At the HSE06 hybrid DFT level, B<sub>Be</sub> in alpha-beryllium monoxide (total magnetic moment 1 μB for q = -2 and 0 μB for q = -3, metastable configuration at q = -3) (remark: it has rearranged away from the named sites; one charge is never the lowest (negative U)) shows a generalized coordinate change ΔQ, charge states -2/-3 of 2.10 amu^½ Å and a largest atom displacement on changing charge state, -2/-3 of 0.27 Å.

According to HISS, the F-decorated V_O near the interface between the (001) face of monoclinic HfO<sub>2</sub> and amorphous SiO<sub>2</sub> (0.6 Å deep in a-SiO<sub>2</sub>, measured from interface 1) (remark: one site in one model; a metastable level in HSE06; includes a wider rearrangement of the stack; its depth differs with its charge; the same calculation in HSE06 missed its lab check) has a CTL (0/-1) relative to the m-HfO<sub>2</sub> VBM of 5.41 eV.

At the RPBE on r²SCAN geometries level, Ca diffusing by the vacancy mechanism in cubic nickel monoaluminide (Pm-3m, No. 221) (substitutional on the Al site, paired with V_Al) (remark: the same calculation in r2SCAN missed its lab check) shows a diffusion activation energy at constant vacancy concentration of 1.41 eV.

According to PBEsol on HSE06 geometries, the Ge<sub>Si</sub>-Li<sub>i</sub> complex in alpha-quartz silicon(IV) oxide (charge 0, spin 1/2, about C1 symmetry, nucleus: Si with 4 O at 1.61 to 1.63 Å, 3.3 Å from the atom with the most spin) (remark: this charge is never the stable one; the isotropic part lacks core polarization) has an isotropic hyperfine constant a(²⁹Si) of -14.2 MHz and an axial component b of the ²⁹Si hyperfine tensor (A∥ = a + 2b) of -0.71 MHz.

According to r²SCAN+rVV10, the reaction O-H* + O-AlMe2* → (O)2AlMe* + CH4 (later ligand exchange; following O-H* + AlMe3 → O-AlMe2* + CH4; the grafted Al is bonded to one O and one OH of the surface) on hydroxylated hexagonal La2O3(0001), with 10.0 OH per nm² (1.20 nm² cell) (remark: may be largely strain; other bonds change too) has a bond distance of the new Al-O bond in the product state of 1.82 Å.

At the HSE06 hybrid DFT level, Si on Zn's site with added H near the interface of amorphous Al2O3 on ZnO(11-20) (ZnO side of interface 1, d = 2.4 Å) (remark: one site in one model) shows a net spin polarization N↑ − N↓ in charge state +3 of 0.00 Bohr magnetons.

At the ωB97M-V/SMD//B3LYP-D4 level, the oxidative attack of Br<sub>2</sub> on the In–Sb bond of the InCl<sub>2</sub>(H<sub>2</sub>O)–SbH<sub>2</sub> cluster model of InSb in water (with 3 extra water molecules treated explicitly, 1 mol L⁻¹ etchant, oxidation via a multistep mechanism) (remark: this method missed its lab check; includes the metal's uptake of water; the metal may hold too few waters) shows a ΔE<sub>el</sub>(separated reactants → reactant complex) of -48.9 kJ mol⁻¹, an electronic energy of the intermediate relative to the separated reactants (with the bond whole and no new group other than water on the metal after the oxidant has split) of -257.5 kJ/mol and a product complex (PC) electronic energy relative to infinitely separated reactants of -308.8 kJ mol⁻¹.

According to HSE06 hybrid DFT, a near-interface C vacancy at nitrided SiO<sub>2</sub> on the polar faces of 4H-SiC (3.8 Å into the 4H-SiC from interface 1, the Si face, (0001), of 4H-SiC against nitrided SiO2, at a site bonded to 4 Si) (remark: one site in one model; shallow levels aren't counted) has a thermodynamically stable charge state with E<sub>F</sub> at the 4H-SiC valence band maximum of 2 e and a most stable charge state when E<sub>F</sub> lies at the CBM of 4H-SiC of -2 e.

According to ωB97M-V/SMD//B3LYP-D4, the aqueous cleavage of the Ge-O bond of Ge(OH)3-OSiH3 (a cluster model of SiGe's oxide) by HF (4 further explicit waters, etchant at 1 mol/L, associative path) (remark: this method missed its lab check) has a relative Gibbs energy of the post-reaction complex (25 °C, separated reactants as zero) of 22.1 kJ mol⁻¹.

According to transition-state theory on r²SCAN+rVV10, the reaction F* + H* → HF(g) (recombinative desorption) at two top atoms that face each other across a trough (Si-F and Ge-H) on H-terminated Si(110) except at the reaction site (1.25 nm² surface cell) (remark: this method missed its lab check on barriers; the products lie above the transition state; the saddle may be that of another motion) has a log10 of k in 1/s for the activated step at a temperature of 400 °C of -7.6, a log10 of k in 1/s for the activated step at a temperature of 600 °C of -2.7, a log10 of k in 1/s for the activated step at a temperature of 800 °C of 0.4 and a log10 of k in 1/s for the activated step at a temperature of 1000 °C of 2.5.

At the HSE06 ΔSCF level, a Si atom (bonded to 3 Si at 2.35 to 2.43 Å and 1 Hf at 3.15 Å; 0.0 Å from the defect's centre; 0.3 Å into the Si from the interface) at a Si dangling bond (backed by three Si) (charge -1; 0.3 Å into the Si from the interface) in a stack of HfO2 on Si(001) (remark: atoms' shifts narrowly missed their lab check; one small model of the interface; the frozen core made Si's shifts 12% too large in test molecules) shows a Si 2p core-level shift relative to the mean binding energy inside defect-free Si of -0.88 eV.

At the PBEsol on r²SCAN geometries level, Ir<sub>Mo</sub> in hexagonal molybdenum monophosphide (P-6m2, No. 187) (chemical potentials bounded by the elemental phases or spontaneous vacancy formation, competing compounds not considered) (remark: not checked against measurements) shows a defect formation energy of dissolved Ir, Mo-rich chemical potentials, bulk Ir reference of 1.79 eV and a defect formation energy of dissolved Ir, P-rich chemical potentials, bulk Ir reference of 0.27 eV.

According to DFT (PBEsol), the band of the rock of CH3 bonded to Si (the 3rd highest in wavenumber of 3 such; one mode per cell) at the reacting site after the step Si-H* + SiMe3(NMe2) → Si-SiMe3* + HNMe2 on fully H-covered Si(110) surface (one terminal H per first-layer Si) (cell area 1.3 nm²) (remark: not checked against measurements; the product may have lower forms) has an IR band intensity per simulation cell (electric field along the surface normal) of 0.0 km/mol.

According to HSE06 (partly with r²SCAN force constants) + T-matrix, Au<sub>C</sub> in 4H-carborundum (4H, hexagonal C site, charge state +1) (remark: not checked against measurements; the defect's scattering is probably a little low; a charged defect's resonance can depend on the cell's size; from a small supercell, whose images affect the defect strongly) has a lowest phonon resonance frequency (sharp or broad resonance) in the scattering phase shifts of 1.4 THz.

According to RPBE on r²SCAN geometries, Be diffusing by the vacancy mechanism in cubic trinickel silicide (Pm-3m, No. 221) (Ni sublattice, paired with V_Ni, rich limits at the elemental references or the onset of spontaneous vacancy formation, other compounds not considered) (remark: the same calculation in r2SCAN missed its lab check; an upper bound; diffusion in real samples may be far faster) has a Q with thermal equilibrium vacancies (Ni-rich limit) of 2.29 eV and a Q with thermal equilibrium vacancies (Si-rich limit) of 1.72 eV.

At the r2SCAN meta-GGA level, cubic elemental ruthenium (Fm-3m, No. 225) (under (110)[1-10] shear, all other stress components relaxed) shows a small-strain shear modulus of 128 GPa.

At the r²SCAN+rVV10 level, the etch step (*Ge)GeHCl2 → *GeH + GeCl2(g) (GeCl2 leaving) on Ge(111), with one H on each top Ge atom (1.25 nm² cell) shows a Δμ<sub>z</sub> per cell (TS − initial surface, z pointing out of the surface) of -0.28 e Å, a Hirshfeld charge of the reacting H in the TS of -0.09 e and an outward surface dipole change per cell from before to after the step, with any gas-phase product removed of 0.30 e Å.

At the DFT (PBEsol) level, W<sub>i</sub> in cubic boron nitride (neutral charge state) (remark: from a small supercell, whose images affect the defect strongly) shows an on-site spring constant k<sub>min</sub> of tungsten in the most compliant direction of 68.5 eV/Å², an on-site force constant of W along the intermediate principal axis of 72.6 eV/Å² and a largest eigenvalue of the on-site force-constant matrix of W of 81.5 eV/Å².

According to r2SCAN meta-GGA, Si substituting for Sc at the coincidence interface of Al3Sc(111) with Si-terminated 3C-SiC(111) (one solute atom per 1.16 nm², matched at 4:13 surface cells, rotated by 13.9°, SiC strained by 4.1% and 4.1%) (remark: this method missed its lab check; an idealized interface, with no sites tried inside the SiC; the conductor would break within itself first) has a free-surface minus interface segregation energy per solute atom (Rice-Wang, negative = embrittling), with the solute on the Al<sub>3</sub>Sc fracture surface of 0.77 eV and a change in Griffith work of interfacial separation due to the solute, per unit area, solute on the Al<sub>3</sub>Sc free surface after cleavage of 0.11 J/m².

According to r2SCAN meta-GGA, an O atom (bonded to 1 In and 2 Ga; 3.48 Å from the defect) at interstitial H (charge +1; as a hydroxyl; nearest metals Ga at 2.5 Å, Ga at 2.6 Å, In at 2.8 Å, Ga at 2.8 Å and In at 2.9 Å) in indium gallium oxide (amorphous, 1 In per 5 Ga) (remark: not checked against measurements; a learned potential made the glass; without the cell's charged background, about 0.2 eV higher per unit of positive charge; with the core hole its sign may differ) has an initial-state O 1s core-level binding energy shift relative to the O average in the defect-free film of 0.17 eV and an initial-state ΔBE(O 1s) vs. the same atom without the defect of 0.06 eV.

At the DFT-LDA level, wurtzite ZnO with Be on 8.33% of the cation sites ((0001) film at 0% biaxial strain, one quasi-random Zn44Be4O48 cell, uniform polarization reversal through the layered hexagonal structure) (remark: not checked against measurements) shows a transition-state energy for polarization switching, relative to the initial polar state of 263.8 meV per formula unit, an energy difference between the reversed and initial states at fixed dopant positions of 0.0 meV per formula unit and a ferroelectric polarization P<sub>s</sub> along c, half of the total reversal 2P_s of 90.7 μC/cm².

At the DD-PBE0 on HSE06 geometries level, the Li<sub>Ga</sub>-V<sub>O</sub> complex in monoclinic gallium sesquioxide (charge +2, spin 1, on the Ga site with 4 O at a mean 1.84 Å and the O site with 3 Ga at a mean 1.91 Å, about Cs symmetry, nucleus: Li with 3 O at 1.76 to 1.84 Å, part of the defect, 1.84 Å from the atom with the most spin) shows an isotropic HFCC of ⁷Li of -4.84 MHz, a ⁷Li dipolar hyperfine coupling T (A∥ = a<sub>iso</sub> + 2T) of 1.91 MHz, a ⁷Li quadrupole coupling constant (QCC) of -0.40 MHz and a Voronoi atomic spin population ρ of -0.006 electrons.

According to HSE06 hybrid DFT, N on Si's site with added H near the interface of pseudomorphic Si0.75Ge0.25 on Si(001) (0.3 Å into the Si from interface 1) (remark: one site in one model; not checked against measurements) has an E<sub>b</sub>(H) at constant q = 0 (vs. free H atom, E<sub>b</sub> > 0 means bound) of 2.95 eV, a binding energy (BE) relative to gas-phase atomic H (E<sub>F</sub> − E<sub>VBM</sub> = 0 in Si<sub>0.75</sub>Ge<sub>0.25</sub>, positive means bound) of 2.82 eV, an E<sub>b</sub> vs. free H atom (E<sub>F</sub> = E<sub>v</sub> + E<sub>g</sub>/2 in Si<sub>0.75</sub>Ge<sub>0.25</sub>, > 0 if bound) of 2.95 eV and a binding energy relative to an isolated H atom with the Fermi level at the conduction band minimum of Si<sub>0.75</sub>Ge<sub>0.25</sub> (positive = bound) of 2.65 eV.

According to rev-vdW-DF2, the reaction Mo(PhEt)2* → Mo(PhEt)* + PhEt* on Mo(110) precovered with 9.1 O per nm² (1.75 nm² cell, PhEt: ethylbenzene) (remark: this method missed its lab check on clean surfaces' barriers; the path may rise further; any barrier to entering the layer is left out; only an estimate, as no saddle converged) has an E<sub>TS</sub> − E(gas-phase reactant) of -0.82 eV.